First-principles data

A15 Mo3Pt [Pm-3n, no. 223]
functional: optB88-vdW
calculated Eg: 0.00 eV
measured: band gap = 0 eV (A15, a metal, no gap)

yttrium monoaluminate [R-3c, no. 167]
functional: DFT-PBE
calculated Eg: 5.07 eV

SnGeBi4Se8, 2D sheet, under an in-plane biaxial strain of +2.4%
functional: DFT-HSE06
calculated Eg: 0.00 eV

Nb3TaO8 [C222], at 4 GPa
functional: DFT-PBE
calculated Eg: 0.00 eV

Sn2STe [P4/mmm, no. 123], lattice parameters set to Ge2STe values
functional: DFT-r2SCAN
calculated Eg: 0.00 eV

SnGeSi2O8 [Cmm2, no. 35]
functional: DFT-r2SCAN
calculated Eg: 3.16 eV

wurtzite carborundum, -1.5% uniaxial deformation along [0001], cell otherwise fixed
functional: DFT-r2SCAN
calculated Eg: 2.72 eV
measured: unstrained SiC (2H, P63mc): band gap = 3.2 eV

RbGaO2 [Fd-3m, no. 227], (001) in-plane biaxial strain of +2%, no out-of-plane cell relaxation
functional: HSE06@PBE
calculated Eg: 4.01 eV

CaCdCl4, 2D sheet, lattice parameters set to CaZnCl4 values
functional: DFT-PBEsol
calculated Eg: 4.24 eV

AgAs2 [I4/mmm, no. 139]
functional: DFT (LDA)
calculated Eg: 0.00 eV

SnSi3CGe3 [Cm, no. 8], +2% axial strain in the [100] direction
functional: PBEsol+D3(BJ)
calculated Eg: 0.00 eV

CdZnS2 [Cm, no. 8], +1% uniaxial deformation along [001], cell otherwise fixed
functional: HSE06@PBE
calculated Eg: 2.49 eV

wurtzite zinc(II) sulfide [P63mc, no. 186], (0001) in-plane biaxial strain of +2.4%, no out-of-plane cell relaxation
functional: HSE06@PBE
calculated Eg: 2.98 eV
measured: unstrained ZnS (2H, P63mc): band gap = 3.91 eV (2 K, gap at Gamma)

Cs2HgGeCl6 [Amm2, no. 38], -0.75% axial strain in the [001] direction
functional: DFT-PBEsol
calculated Eg: 0.00 eV

GeSi2C3 [P3m1, no. 156]
functional: vdW-DF-C09
calculated Eg: 1.85 eV

GeSi2O6 [C222, no. 21]
functional: DFT-HSE06
calculated Eg: 6.55 eV